Calculated properties

PBE run on TiSiO4 (space group F-43m) finished: G_H = 25.85 GPa, Hill-averaged Young's modulus = 71.97 GPa, C11 = 133.8 GPa, C12 = 99.76 GPa, C44 = 34.24 GPa
HSE06@PBE run on SnSi4C5 (space group I-4) finished: calculated E_g^dir = 3.003 eV
HSE06@PBE run on Ga3P2As (space group P3m1), under uniaxial strain of +2.25% in the [0001] direction finished: calculated E_g^dir = 2.097 eV
r²SCAN+rVV10 run on α-CoSO4, (001)-layered antiferromagnetic order finished: net magnetic moment μ = 0.00 Bohr magnetons per atom
PET-MAD-S 1.6 (machine-learned potential) run on CuPt-ordered GaP0.5As0.5, +1.5% biaxial strain parallel to (0001) finished: E(ε) − E(0) = 4.748 meV per atom, mean in-plane normal stress in the tension-positive convention = 2.314 GPa
PBE run on SiSn (space group F-43m) finished: calculated E_g^dir = 0.386 eV
PBEsol run on iron lithium selenide (Fe3Li3Se4) (space group Cm), biaxially strained by -4.5% in the (001) plane, cell otherwise fixed finished: avg. NN distance r_NN = 2.341 Å, d_min(Fe–first shell) = 2.299 Å, longest Fe bond length in the first coordination shell = 2.365 Å
r²SCAN run on ordered In0.5Al0.5P0.25Sb0.75 (space group R3m) finished: density of states within about 0.2 eV of the Fermi energy = 0.028 states/eV per atom